Calculated properties

Crystal; Space group; Theory; DOS near EF (about ±0.4 eV) [states/eV per atom]; Electron spin polarization in an energy window around EF [%]; Maximum local spin moment [Bohr magnetons]
Y2Mo2O7; Fd-3m; DFT-r2SCAN; 0.224; 99.98; 1.140